Calculated properties

crystal & case & method & remark & result \\
\hline
the reaction HCOOH* → COOH* + H* on Ru(0001) precovered with 2.0 CH2CHCHCH2 per nm² & 1.02 nm² cell & optB88-vdW//rev-vdW-DF2 & the same calculation in rev-vdW-DF2 missed its lab check on clean surfaces' barriers & intrinsic activation energy of the surface step, from the adsorbed reactant 0.38 eV; reverse activation barrier from the separately adsorbed products 1.16 eV; ΔE$_{a}$,app (covered − clean), with gas-phase reference states -0.05 eV \\
reaction RhCp(CO)2* → RhCp(CO)* + CO* on Rh(111) precovered with 7.6 CO per nm² & supercell area of 1.57 nm² & RPBE//rev-vdW-DF2 & - & intrinsic activation energy of the surface step, from the adsorbed reactant 0.03 eV; apparent activation barrier, referenced to the gas-phase reactant -0.03 eV; ΔE$_{a}$,app (covered − clean), with gas-phase reference states 1.35 eV \\
the reaction Ir(MeCp)(cod)* → Ir(cyclo[C(CH2)CHCHCHCH])(cod)* + H* on Ir(111) precovered with 7.4 O per nm² & 1.61 nm² cell, cod: 1,5-cyclooctadiene & RPBE//rev-vdW-DF2 & includes a transfer of charge that depends on the cell, and is probably overstated; the reactant is unbound in this method, so this means little & intrinsic activation energy of the surface step, from the adsorbed reactant 1.65 eV \\
dissociation of adsorbed CH$_{3}$OH into adsorbed CH$_{2}$OH and H on N(CH$_{3}$)$_{2}$-precovered Mo(321) (3.6 N(CH$_{3}$)$_{2}$ per nm²) & supercell area of 1.11 nm² & RPBE//rev-vdW-DF2 & the reactant is unbound in this method, so this means little & intrinsic activation energy of the surface step, from the adsorbed reactant 0.96 eV \\